Simulation summary

PbBi2Po2S2 (R-3m) (at 300 K) was studied in r2SCAN+rVV10, where its lattice thermal conductivity (a) equals 1.3 W/(m K) and its lattice thermal conductivity (b) equals 1.3 W/(m K).

B2Er2Na2O10Te (P2_1/c) (at T = 300 K) was studied in r2SCAN, where its lattice thermal conductivity (a) equals 2.8 W/(m K), its lattice thermal conductivity (b) equals 3.6 W/(m K) and its lattice thermal conductivity (c) equals 4.3 W/(m K).

Within r2SCAN+U, Bi2CoO6Sn (P2_1/c) (at T = 300 K) is found to have a lattice thermal conductivity of 1.4 W/(m K), an isotopically pure lattice thermal conductivity of 1.4 W/(m K), a lattice thermal conductivity in 100 nm grains of 1.3 W/(m K), a lattice thermal diffusivity of 0.53 mm²/s, an isochoric heat capacity of 2.70 MJ/(m³ K) and a heat capacity weighted anharmonic linewidth percent of frequency of 7.3.

BaBiClO2 (Cmcm) (at T = 300 K) was studied in r2SCAN, where its lattice thermal conductivity (a) equals 3.5 W/(m K), its lattice thermal conductivity (b) equals 1.2 W/(m K) and its lattice thermal conductivity (c) equals 6.4 W/(m K).

Mn2SnS6 (C2/m) (at 600 K) was studied in r2SCAN+rVV10, where its lattice thermal conductivity equals 6.6 W/(m K), its isotopically pure lattice thermal conductivity equals 6.6 W/(m K), its lattice thermal conductivity in 100 nm grains equals 4.5 W/(m K), its lattice thermal diffusivity equals 3.2 mm²/s, its isochoric heat capacity equals 2.02 MJ/(m³ K) and its heat capacity weighted anharmonic linewidth percent of frequency equals 1.9.

sarcopside-type Ni3O8P2 (P2_1/c) (at T = 300 K) was studied in r2SCAN+U, where its lattice thermal conductivity equals 8.5 W/(m K), its isotopically pure lattice thermal conductivity equals 8.5 W/(m K), its lattice thermal conductivity in 100 nm grains equals 5.3 W/(m K), its lattice thermal diffusivity equals 3.3 mm²/s, its isochoric heat capacity equals 2.60 MJ/(m³ K) and its heat capacity weighted anharmonic linewidth percent of frequency equals 1.5.

Within r2SCAN, Rb3VO(CO3)(O2)2 (Cm) (at 300 K) is found to have a lattice thermal conductivity (a) of 0.67 W/(m K), a lattice thermal conductivity (b) of 0.75 W/(m K) and a lattice thermal conductivity (c) of 0.89 W/(m K).

Within r2SCAN, MnSc2Se4 (C2/m) (at T = 600 K) is found to have a lattice thermal conductivity of 1.5 W/(m K), an isotopically pure lattice thermal conductivity of 1.5 W/(m K), a lattice thermal conductivity in 100 nm grains of 1.3 W/(m K), a lattice thermal diffusivity of 0.84 mm²/s, an isochoric heat capacity of 1.77 MJ/(m³ K) and a heat capacity weighted anharmonic linewidth percent of frequency of 4.9.